Computed values

RPBE//r²SCAN+rVV10 gives a neutral C atom on P's site in bare GaP(110) (1.25 nm² cell) (remark: r2SCAN+rVV10 missed its lab check) an E_seg (layer 6 → top layer), negative if favorable of 0.12 eV, a 6th-to-2nd-layer segregation energy, negative when segregation is favoured of -0.11 eV, a segregation energy from the 6th to the 3rd atomic layer, negative if favorable of 0.12 eV and a segregation energy from the sixth to the fourth atomic layer, negative if favourable of -0.03 eV.

r²SCAN-D4/SMD//B3LYP-D4 predicts that the aqueous cleavage of the Si-Si bond of Si(SiH3)(OH)2-SiH3 (a cluster model of silicon) by OH⁻ (1 further explicit water, etchant at 1 mol/L, associative path) (remark: this method missed its lab check; with so few waters the separated reactants lie too high, so the etchant seems too reactive) has a Gibbs free energy change from the separated reactants to the product complex at 25 °C of -137.2 kJ mol⁻¹.

HSE06 on r²SCAN+rVV10 geometries predicts that antipolar orthorhombic ZrO2 (Pbca) with 3.12% C substitution on the anion sublattice and 3.12% compensating vacancies on the O sublattice (stress-free, Zr32C2O60 cell) (remark: not checked against measurements) has an energy of the highest filled state with respect to the polar Pca2_1 phase's, with the anions as the alignment reference of 0.02 eV and a conduction band minimum relative to that of the polar Pca21 phase (aligned at the anions) of -0.01 eV.

PBEsol ΔSCF on r²SCAN+rVV10 geometries predicts that a surface Hf atom (bonded to 6 O, and to O of the adsorbate; 1.2 Å below the adsorbate-free surface's top heavy atom) beside intact adsorbed RuO4 on clean monoclinic HfO2(001) slab (coverage 0.95 per nm²) (remark: its lab check passed, but had no case like this; the surface is metastable, as it has a lower form; its calibration, in a metal, may not carry over; a bond of the surface opens; less sure for a transition metal in a compound) has a Hf 4f7/2 binding energy (referenced to the vacuum level of the adsorbate-free surface, calibrated to one measured line) of 21.63 eV.